Calculated properties

GGA-PBEsol gives Ruddlesden-Popper Ba4Ti3O10 (stress-free, space group Fmm2, the ideal Ruddlesden-Popper cell's axes a ≤ b) (remark: not checked against measurements; the cell is polar, so this may be a frozen ferroelectric's response) an ionic polarization from formal charges of 15.1 μC/cm².